Simulation summary

- amorphous Si3N4 with 4.3 NH2 and 4.3 NH per nm², reaction RuO4 → RuO4* (in which the surface's Si-N bond parts) at a full inhibitor layer of trichloro(propyl)silane (bound by Si(nPr)Cl3 + H* → SiC3H7Cl2* + HCl; 2.6 per nm²), 1.16 nm² cell, gas at 10 Pa: transition-state theory on optB88-vdW//r2SCAN+rVV10 (remark: not checked against measurements; from a constrained structure, not a true saddle; its edge-sharing tetrahedra may be unusually reactive; its electronic state is in doubt; one patch of a glass that a learned potential made; the slab has a lower form; with estimated vibrations) log10 of the forward rate constant from the adsorbed state (s⁻¹) at 250 °C -27.0
- a-HfO2 (6.7 OH/nm²), reaction O-H* + Hf(MeCp)2Me2 → O-Hf(MeCp)2Me* + CH4 (Hf(MeCp)2Me2 = dimethylbis(methylcyclopentadienyl)hafnium) at a full inhibitor layer of butanethiol (bound by BuSH + OH* → C4H9S* + H2O; 3.3 per nm²), 1.19 nm² surface unit cell, gas-phase pressure of 10 Pa: transition-state theory on optB88-vdW//r2SCAN+rVV10 (remark: not checked against measurements; a surface atom is drawn up, over an unknown barrier; an unconfirmed saddle; one patch of a glass that a learned potential made; with estimated vibrations) log10 of the forward rate constant from the adsorbed state (s⁻¹) at 250 °C -8.8
- a-SiO2 (4.1 OH/nm²), reaction O-H* + MoCl5 → O-MoCl4* + HCl at a full inhibitor layer of butylphosphonic acid (bound by BuPO3H2 + OH* → PC4H10O3* + H2O; 3.4 per nm²), 1.45 nm² surface unit cell, gas-phase pressure of 10 Pa: transition-state theory on HSE06-D3(BJ)//r2SCAN+rVV10 (remark: not checked against measurements; a higher saddle may lie on the way; from a constrained structure, not a true saddle; one patch of a glass that a learned potential made; the slab has a lower form; with estimated vibrations) log10 of the forward rate constant from the adsorbed state (s⁻¹) at 400 °C -10.9
- a-Al2O3 (7.2 OH/nm²), reaction Mo(CO)6 → Mo(CO)5* + CO at a full inhibitor layer of HCOOH (bound by HCOOH + OH* → CHO2* + H2O; 4.5 per nm²), less one molecule per cell,, 1.11 nm² surface unit cell, gas-phase pressure of 10 Pa: transition-state theory on HSE06-D3(BJ)//r2SCAN+rVV10 (remark: not checked against measurements; one patch of a glass that a learned potential made; the slab has a lower form; with estimated vibrations) log10 of the forward rate constant from the adsorbed state (s⁻¹) at 250 °C -0.9
- bare Ru(0001), reaction [C2F3O2]* + HfCp(NMe2)3 → NMe2* + [C2F3O2]Hf(C5H5)(NMe2)2* (HfCp(NMe2)3 = (cyclopentadienyl)tris(dimethylamido)hafnium) at a full inhibitor layer of CF3COOH (bound by CF3COOH → C2O2F3* + ½ H2; 6.3 per nm²), less one molecule per cell,, 1.57 nm² cell, gas at 10 Pa: transition-state theory on rev-vdW-DF2//r2SCAN+rVV10 (remark: not checked against measurements; from a constrained structure, not a true saddle; the adsorbed precursor is ionized, so this holds only at about one per cell; with estimated vibrations) log10 of the forward rate constant from the adsorbed state (s⁻¹) at 250 °C -39.6
- clean (110) surface of tungsten, reaction Hf(OtBu)4 → Hf(OtBu)3* + OtBu* (Hf(OtBu)4 = tetrakis(tert-butoxo)hafnium) at a full inhibitor layer of acetic acid (bound by AcOH → C2H3O2* + ½ H2; 7.4 per nm²), less one molecule per cell,, 1.48 nm² surface unit cell, gas-phase pressure of 10 Pa: transition-state theory on optB88-vdW//r2SCAN+rVV10 (remark: not checked against measurements; from a constrained structure, not a true saddle; the inhibitors move aside, over an unknown barrier; with estimated vibrations) log10 of the forward rate constant from the adsorbed state (s⁻¹) at 250 °C -44.0